We ran r²SCAN+rVV10 on Ba2 Bi3 Zn1 (space group Pmm2, No. 25) and found that its 5p orbital population per Ba atom (occupied states) is 6.0, its occupied Ba 5p band centre relative to EF is -14.18 eV, its 3d orbital population per Zn atom (occupied states) is 10, its occupied Zn 3d band centre relative to EF is -7.60 eV, its 6s orbital population per Bi atom (occupied states) is 1.9 and its occupied Bi 6s band centre relative to EF is -10.82 eV.
When La3Zn4In7 (space group C2/m) is calculated with r2SCAN meta-GGA, the 5d orbital population per La atom (occupied states) is 2.4, the occupied La 5d band centre relative to EF is -2.08 eV, the 4f orbital population per La atom (occupied states) is 0.1, the occupied La 4f band centre relative to EF is -1.44 eV, the 3d orbital population per Zn atom (occupied states) is 9.9 and the occupied Zn 3d band centre relative to EF is -7.61 eV.
We ran r2SCAN meta-GGA on C1 In1 V3 (space group Cmcm, No. 63) and found that its 2p orbital population per C atom (occupied states) is 3.3 and its occupied C 2p band centre relative to EF is -4.56 eV.
When ScCoSi2 (space group Cmcm) is calculated with r2SCAN meta-GGA, the 3d orbital population per Sc atom (occupied states) is 2.1, the occupied Sc 3d band centre relative to EF is -2.99 eV, the 3d orbital population per Co atom (occupied states) is 8.1, the occupied Co 3d band centre relative to EF is -2.53 eV, the 3p orbital population per Si atom (occupied states) is 3.0 and the occupied Si 3p band centre relative to EF is -4.64 eV.